Crystal, Symmetry, Theory, Remark, Magnetic moment [μB/atom]
orthorhombic Hf3RhB5, #63, r²SCAN, the magnetic order is undecided, 0.0
orthorhombic BaSc4Ru2Pb, #63, r2SCAN+rVV10, -, 0.0
tetragonal Ca17PbO18, #123, HSE06, -, 0.0
orthorhombic LaZr2N3, #71, PBEsol, -, 0.0
CuHg2Be2GaTe6, C2, r2SCAN+rVV10, -, 0.0
monoclinic Hf10Ta2Be4HgSi8Te4, #12, r²SCAN, -, 0.0
trigonal KSrCaNClF, #156, r²SCAN, -, 0.0
tetragonal MnNi2Pt3, #123, r²SCAN, the magnetic order is undecided, 0.2
trigonal In2Ti4N5, #164, r²SCAN, -, 0.0
orthorhombic LaCu3, #63, r²SCAN, -, 0.0
hexagonal Ni2TiGe, #194, r²SCAN, -, 0.0
trigonal NiTcSbO7, #147, r2SCAN+U+rVV10, -, 0.0